Calculated properties

| Formula | Symmetry | Case | Method | Result |
|---|---|---|---|---|
| SrAlGaB2O7 | R3 | -3% biaxial strain in the (0001) plane | r2SCAN | volume 13.8 Å³ per atom |
| trigonal Zr2C | P-3m1 | with the lattice vectors of Nb2C | OFR2 | theoretical band gap 0.00 eV |
| cubic LiHfIrSn | F-43m | - | PET-MAD-S 1.6+D3(BJ) (machine-learned potential) | formation energy -0.72 eV per atom |
| kesterite Cu2ZnGeS4 | I-4 | - | PBEsol | lowest optical phonon at the zone centre (negative if imaginary) 80.51 cm⁻¹; mean lattice thermal conductivity at 300 K 11.29 W/(m K); lattice thermal conductivity across the c axis at 300 K 11.28 W/(m K); lattice thermal conductivity along the c axis at 300 K 11.30 W/(m K); mean lattice thermal conductivity at 300 K with a single isotope of each element 11.47 W/(m K) |
| cubic NiCuTe | F-43m | at 5 GPa | r2SCAN | theoretical band gap 0.00 eV |
| orthorhombic Sn2Se | Cmcm | at 2 GPa | LAK | density of states within about 0.2 eV of the Fermi level 0.030 states/eV per atom |
| tetragonal Ba2IrO4 | I4/mmm | -1.5% [110] uniaxial strain | r2SCAN | density of states within about 0.2 eV of the Fermi level 0.495 states/eV per atom; energy relative to the unstrained cell 1.941 meV/atom; uniaxial stress, positive in tension -2.728 GPa |
| tetragonal PtAgCu2 | P4mm | - | PBEsol | lowest optical phonon at the zone centre (negative if imaginary) 100.8 cm⁻¹ |